Formula, Case, Functional, Remark, "Energy for the molecule to squeeze through the adlayer, with the gas-phase molecule as zero [eV]"
"W(CH₃)₆ adsorbed on the Cl-precovered (6.4 nm⁻²), Si-terminated (112) surface of tetragonal WSi₂", 1.24 nm² cell, rev-vdW-DF2, "the layer has a lower arrangement that the search missed; may include a further rebuilding of the surface; a rough estimate, and no saddle; the path's top lies elsewhere", 1.88
Cu(hfac)(cod) adsorbed on Al-terminated θ-CuAl2(001) precovered with 3.8 C2H5 per nm², "1.83 nm² cell, cod: 1,5-cyclooctadiene, hfac: hexafluoroacetylacetonate", optB88-vdW//rev-vdW-DF2, "a rough estimate, and no saddle; the path's top lies elsewhere", 0.07
Si₂H₆ on the Si-terminated (101̄2) surface of NbSi₂ precovered with 9.1 Cl/nm², 1.53 nm² cell, rev-vdW-DF2, "the layer has a lower arrangement that the search missed; the search may have missed a lower arrangement of the layer; may include a further rebuilding of the surface; a rough estimate, and no saddle", 1.50
SiH3CH3 adsorbed on Ru/Si-terminated CsCl-type RuSi(110) precovered with 8.2 CH3 per nm², 0.97 nm² cell, r2SCAN+rVV10//rev-vdW-DF2, "a rough estimate, and no saddle; the path's top lies elsewhere", 0.45